Calculations on Co4FeGa2Zn (space group P4/mmm) with vdW-DF2 (remark: doubtful: it includes the strain energy of another functional's geometry) yield a heat of formation of 0.02 eV/atom.
Calculations on CMoNTi (space group P-3m1) with PET-OMat-S (machine-learned potential) yield an elastic constant C44 of 133.1 GPa, a largest normal-mode wavenumber at the simulation cell's Brillouin-zone center of 701.0 cm⁻¹, a ν (Hill average) of 0.269, a polycrystalline longitudinal sound velocity of 8.296 km/s, a shear sound speed (polycrystalline) of 4.667 km/s and a θ_D^el of 712.8 K.
Calculations on BaCuSb (space group P63/mmc) with DFT (PBEsol) yield a cell volume per atom of 28.1 Å3/atom.
With vdW-DF2, we obtain for Sc4SbAsS2 (space group R-3m) (1 + 1 superlattice) an average DOS within approximately ±0.4 eV of the Fermi level of 0.473 states/eV per atom.
With HSE06 hybrid DFT, we obtain for rock-salt zirconium nitride an average DOS within approximately ±0.4 eV of the Fermi level of 0.272 states/eV per atom.
Calculations on AgCuMgSnTe4 (space group P222) (1 + 1 superlattice) with PET-MAD-S 1.6 (machine-learned potential) yield a cell volume per atom of 31.8 Å3/atom.
Calculations on Ag2CdPdY4 (space group P4/nmm) (2 + 2 superlattice) with r2SCAN meta-GGA yield a mass density of 6.914 g/cm3, a mean nearest-neighbor separation of 3.111 Å, a lattice constant a of 5.126 Å, a c-axis lattice parameter of 14.45 Å, a mean interatomic distance between palladium and its 8 nearest neighbouring atoms of 3.096 Å and a mean interatomic distance between cadmium and its 8 nearest neighbouring atoms of 3.176 Å.
Calculations on FeRuTa6 (space group C2/m) (2 + 2 superlattice) with r2SCAN meta-GGA yield a mean interatomic distance between ruthenium and its 8 nearest neighbouring atoms of 2.768 Å and a mean interatomic distance between iron and its 8 nearest neighbouring atoms of 2.748 Å.